bare W(110), reaction [C4H9S]* + Mo(C6H6)2 → [C4H9S]Mo(C6H6)* + C6H6 at a full inhibitor layer of butanethiol (bound by BuSH → C4H9S* + ½ H2; 6.1 per nm²), less one molecule per cell,, 1.48 nm² cell, gas at 10 Pa by transition-state theory on r2SCAN+rVV10 (remark: not checked against measurements; a spectator ligand has slipped on or left its metal; a structure isn't fully relaxed; from a constrained structure, not a true saddle; the reference layer relaxed to a lower form; the separated products may be too high; the top is only an upper limit; the top may be a constrained point on the way into the layer; with estimated vibrations) => log10 of the net rate per site in s⁻¹ at 150 °C, ignoring competing reactions -37.9, log10 of the net rate per site in s⁻¹ at 250 °C, ignoring competing reactions -30.8, log10 of the net rate per site in s⁻¹ at 350 °C, ignoring competing reactions -25.9
clean (111) facet of Cu, reaction [C6H6N]* + SiH(NMe2)3 → NMe2* + [C6H6N]SiH(NMe2)2 (SiH(NMe2)3 = tris(dimethylamino)silane) at a full inhibitor layer of aniline (bound by aniline → C6H6N* + ½ H2; 5.4 per nm²), 10 Pa gas pressure, 1.48 nm² cell by transition-state theory on optB88-vdW//r2SCAN+rVV10 (remark: not checked against measurements; a higher saddle may lie on the way; a surface atom is drawn up, over an unknown barrier; an inhibitor lifts off the surface, over an unknown barrier; from a constrained structure, not a true saddle; with estimated vibrations) => log10 of the net rate per site in s⁻¹ at 150 °C, ignoring competing reactions -17.1, log10 of the net rate per site in s⁻¹ at 250 °C, ignoring competing reactions -14.3, log10 of the net rate per site in s⁻¹ at 350 °C, ignoring competing reactions -12.3
non-crystalline HfO2 with 6.7 surface OH groups per square nanometer, reaction [C4H9S]* + Y(MeCp)3 → MeCp* + [C4H9S]Y(MeCp)2 (Y(MeCp)3 = tris(methylcyclopentadienyl)yttrium) at a full inhibitor layer of butanethiol (bound by BuSH + OH* → C4H9S* + H2O; 3.3 per nm²), 10 Pa gas pressure, 1.19 nm² cell by transition-state theory on ωB97M-V//r2SCAN+rVV10 (remark: not checked against measurements; crowded by its periodic images; from a constrained structure, not a true saddle; in the adsorbed product the ligand only bridges to the surface; one patch of a glass that a learned potential made; with estimated vibrations) => log10 of the net rate per site in s⁻¹ at 150 °C, ignoring competing reactions -7.2, log10 of the net rate per site in s⁻¹ at 250 °C, ignoring competing reactions -5.0, log10 of the net rate per site in s⁻¹ at 350 °C, ignoring competing reactions -4.1
TiN(111), with a full layer of O in the places of the next N, and H on one O in three, reaction O-H* + Hf(MeCp)2Me2 → O-Hf(MeCp)Me2* + MeCpH (Hf(MeCp)2Me2 = dimethylbis(methylcyclopentadienyl)hafnium), 1.62 nm² cell, gas at 10 Pa by transition-state theory on rev-vdW-DF2//r2SCAN+rVV10 (remark: this method missed its lab check on sticking probabilities; a higher saddle may lie on the way; an unconfirmed saddle; with estimated vibrations) => log10 of the net rate per site in s⁻¹ at 150 °C, ignoring competing reactions -9.5, log10 of the net rate per site in s⁻¹ at 250 °C, ignoring competing reactions -8.0, log10 of the net rate per site in s⁻¹ at 350 °C, ignoring competing reactions -6.9, log10 of the net rate per site in s⁻¹ at 450 °C, ignoring competing reactions -6.2